First-principles data

PBE predicts that a neutral Sn interstitial in PdCu4Al4Sn (Cm) (30-atom cell, from the pure elements) (remark: doubtful: it includes the strain energy of another functional's geometry) has a ΔE_f of 3.5 eV.
PBE gives a neutral O vacancy (site 1 of 2) in In2GaAlO6 (R3) (40-atom cell, from the pure elements) a ΔE_f of 4.3 eV.
MACE-MPA-0+D3(BJ) (machine-learned potential) gives Zr_i⁰ in t-zirconium oxide (supercell of 24 atoms, under oxygen-rich conditions) a ΔE_f of 14.4 eV.
PBE gives V_H⁰ in a sheet of lithium hydroxide (24-atom supercell, referenced to the pure elements) a ΔE_f of 3.0 eV.
PBE predicts that V_O⁰ (10-fold site) in Hf3NbO8 (I-42m, #121) (24-atom supercell, referenced to the pure elements) (remark: doubtful) has a ΔE_f of 5.6 eV.
PET-OMat-S (machine-learned potential) predicts that V_Ga⁰ in ordered Al0.25Ga0.75As (Pm-3m, #221) (32-atom supercell, referenced to the pure elements) has a ΔE_f of 0.8 eV.
PBE gives a neutral Zn vacancy in MgZnO2 (R-3m) (28-atom cell, from the pure elements) a ΔE_f of 4.6 eV.
PBEsol gives V_Zr⁰ (next to 4 C and 2 N) in Zr2CN (P4/mmm, #123) (32-atom supercell, referenced to the pure elements) a ΔE_f of 6.9 eV.
PBE gives V_Zn⁰ in Zr4ZnGeC2 (P-6m2, #187) (32-atom supercell, referenced to the pure elements) a ΔE_f of 1.5 eV.
LDA predicts that Se_Sn⁰ (next to 6 Se) in SnMoS2Se2 (P3m1, #156) (36-atom supercell, referenced to the pure elements) (remark: doubtful: it includes the strain energy of another functional's geometry) has a ΔE_f of 0.4 eV.
PBEsol gives Ti_Mg⁰ in ordered Mg0.5Cd0.5TiO3 (R3, #146) (40-atom supercell, referenced to the pure elements) a ΔE_f of 0.8 eV.
PBEsol predicts that a neutral Al-on-Cu antisite (site 2 of 2) in Cu3Al (P4/mmm) (32-atom cell, Cu-rich) (remark: doubtful) has a ΔE_f of 0.9 eV.
vdW-DF-cx gives a neutral C interstitial in YCBr (C2/m) (24-atom cell, from the pure elements) (remark: doubtful: it includes the strain energy of another functional's geometry) a ΔE_f of 2.1 eV.
MACE-MPA-0 (machine-learned potential) gives V_Zr⁰ in ordered Zr0.5Ti0.5SSe (P-3m1, #164) (24-atom supercell, referenced to the pure elements) (remark: doubtful: it includes the strain energy of another functional's geometry) a ΔE_f of 8.0 eV.
PBE gives Sb_i⁰ in B3P2Sb (P3m1, #156) (24-atom supercell, referenced to the pure elements) a ΔE_f of 7.5 eV.
PBEsol predicts that a neutral Sn vacancy in SnSi2 (Cm) (30-atom cell, Sn-rich) (remark: doubtful: it includes the strain energy of another functional's geometry) has a ΔE_f of 3.4 eV.
PET-OMAD-S (machine-learned potential) predicts that a neutral Ag-on-Cu antisite (site 6 of 6) in AuAg3Cu8Sn4 (Cm) (32-atom cell, from the pure elements) has a ΔE_f of 0.1 eV.
r²SCAN gives V_Se⁰ (site 3 of 4) in ordered W0.5Mo0.5SeS (P3m1, #156) (36-atom supercell, referenced to the pure elements) (remark: doubtful: it includes the strain energy of another functional's geometry) a ΔE_f of 2.6 eV.
PET-OMat-S+D3(BJ) (machine-learned potential) gives a neutral As vacancy (site 2 of 4) in In3Al2As4Sb (Cm) (30-atom cell, from the pure elements) a ΔE_f of 2.0 eV.
PBEsol gives V_Ge⁰ (site 2 of 2) in ordered Ge0.75Si0.25O2 (P2/m, #10) (48-atom supercell, referenced to the pure elements) (remark: doubtful: it includes the strain energy of another functional's geometry) a ΔE_f of 11.6 eV.
MACE-MPA-0 (machine-learned potential) predicts that Sn_Se⁰ (next to 3 Ge) in ordered Sn0.25Ge0.75S0.25Se0.75 (Pm, #6) (32-atom supercell, referenced to the pure elements) (remark: doubtful: it includes the strain energy of another functional's geometry) has a ΔE_f of 1.6 eV.
PBEsol predicts that V_Ga⁰ (site 2 of 5) in Ga5AlAs6 (P3m1, #156) (36-atom supercell, referenced to the pure elements) (remark: doubtful) has a ΔE_f of 3.1 eV.
PBE gives V_C⁰ (site 4 of 4) in Si8C5Ge3 (P-4, #81) (32-atom supercell, referenced to the pure elements) (remark: doubtful: it includes the strain energy of another functional's geometry) a ΔE_f of 2.4 eV.
LDA gives Ge_Sn⁰ in ordered Sn0.5Si0.25Ge0.25O2 (Immm, #71) (24-atom supercell, referenced to the pure elements) (remark: doubtful: it includes the strain energy of another functional's geometry) a ΔE_f of 0.3 eV.
PET-MAD-S 1.6 (machine-learned potential) gives a neutral Si vacancy (next to 9 Si, 3 Ti and 2 W) in TiWSi4 (F222) (36-atom cell, from the pure elements) a ΔE_f of 1.3 eV.
r²SCAN predicts that Te_Ag⁰ in KAgTe (P4/nmm, #129) (24-atom supercell, referenced to the pure elements) (remark: doubtful: it includes the strain energy of another functional's geometry) has a ΔE_f of 1.9 eV.
PET-OMat-S (machine-learned potential) predicts that a neutral S-on-Sn antisite in HfSnTe3S (Pm) (24-atom cell, from the pure elements) (remark: doubtful: it includes the strain energy of another functional's geometry) has a ΔE_f of 1.2 eV.
BLYP predicts that a neutral Al-on-Nb antisite (11-fold site) in AlNb2 (P63/mmc) (36-atom cell, Nb-rich) (remark: doubtful: it includes the strain energy of another functional's geometry) has a ΔE_f of 0.3 eV.
PBE+D3 gives S_i⁰ in ordered GaTe0.25Se0.5S0.25 (P3m1, #156) (32-atom supercell, referenced to the pure elements) (remark: doubtful: it includes the strain energy of another functional's geometry) a ΔE_f of 0.7 eV.
PBEsol gives Al_Ga⁰ in ordered Ga0.4Al0.6Sb (Imm2, #44) (30-atom supercell, referenced to the pure elements) a ΔE_f of 0.0 eV.
MACE-MPA-0 (machine-learned potential) predicts that a neutral As vacancy (site 1 of 6) in In2GaAs3 (Cm) (36-atom cell, from the pure elements) has a ΔE_f of 2.1 eV.
PBE gives V_Se⁰ in bismuth oxyselenide (I4/mmm, #139) (25-atom supercell, referenced to the pure elements) a ΔE_f of 2.5 eV.